Calculated properties

Calculations on SrHg2 [P6/mmm, no. 191] (r2SCAN structure) with DFT-r2SCAN (remark: the lattice has imaginary phonons at 295 K in one or more functionals) yield a resistivity–mean free path product for transport along a, constant-λ approximation of 16.7 ×10⁻¹⁶ Ω m², a product of bulk resistivity and electron mean free path for current along c, with constant mean free path of 17.0 ×10⁻¹⁶ Ω m² and a product of bulk resistivity and electron mean free path ρ0λ (constant λ, conductivity averaged over directions) of 16.8 ×10⁻¹⁶ Ω m².

Calculations on HfOsSi [Ima2] (r2SCAN structure, axes c < a < b) with DFT-HSE06 yield a resistivity–mean free path product for transport along a, constant-λ approximation of 19.6 ×10⁻¹⁶ Ω m², a ρ₀λ product along b (constant mean free path approximation) of 73.9 ×10⁻¹⁶ Ω m², a product of bulk resistivity and electron mean free path for current along c, with constant mean free path of 57.8 ×10⁻¹⁶ Ω m² and a product of bulk resistivity and electron mean free path ρ0λ (constant λ, conductivity averaged over directions) of 36.6 ×10⁻¹⁶ Ω m².